First-principles data

Within r2SCAN, BaAg6Ga2 in P4/mmm (remark: metallic, and in good metals electrons carry most of the heat) is found to have a K/μ of 3.18, a longitudinal elastic wave velocity (vl) of 3.41 km s⁻¹, a shear wave velocity of 1.60 km s⁻¹, an average speed of sound of 1.81 km s⁻¹, a T_Debye of 196 K and a κL,min of 0.49 W/m-K.